Calculated properties

r²SCAN run on Th segregated at the Σ9 (221)[1-10] symmetric tilt grain boundary in fcc Ir, solute at the most compressed Ir site of the GB, 1 atom per 0.89 nm² (remark: this method missed its lab check) finished: solute segregation energy, referenced to a substitutional site in bulk Ir (negative values favour segregation) = 0.02 eV